Within MACE-MPA-0 (machine-learned potential), trigonal LiSrZnF₆ [No. 149] is found to have a cell volume per atom of 14.2 Å³/atom.
Within DFT-r2SCAN, tetragonal RbBa₂SbO [No. 123] is found to have a cell volume per atom of 32.1 Å³/atom.
Within DFT-r2SCAN, orthorhombic HfV₂WN₄ [No. 25] is found to have a cell volume per atom of 9.7 Å³/atom.
orthorhombic ScGa₂AlN₄ [No. 25] was studied in DFT-PBEsol, where its cell volume per atom equals 11.8 Å³/atom.